DFT results

With DFT (r2SCAN), we obtain for Gd3CuSnS7 (space group P6_3) an E_above_hull of 0.0 meV/atom, an E_coh per atom of 4.98 eV atom⁻¹, a density ρ of 5.57 g/cm3 and an energy of formation including the spin-orbit interaction of -1.649 eV atom⁻¹. When it is measured, the density is 5.69 g/cm³ (hexagonal, calculated from X-ray cell).
With r2SCAN+rVV10, we obtain for KAgPuBr6 (space group P-31c) an E_above_hull of 32 meV/atom, an E_coh per atom of 3.27 eV atom⁻¹, a density ρ of 4.67 g/cm3 and an energy of formation including the spin-orbit interaction of -1.421 eV atom⁻¹.
Calculations on CsKBe2Cl6 (space group C2/c) with r2SCAN+rVV10 yield an E_above_hull of 66 meV/atom, an E_coh per atom of 3.69 eV atom⁻¹ and a density ρ of 2.18 g/cm3.
Calculations on AgTeO4 (space group Pca2_1) with DFT (r2SCAN) yield an E_above_hull of 15 meV/atom, an E_coh per atom of 3.46 eV atom⁻¹, a density ρ of 6.80 g/cm3 and an energy of formation including the spin-orbit interaction of -0.698 eV atom⁻¹.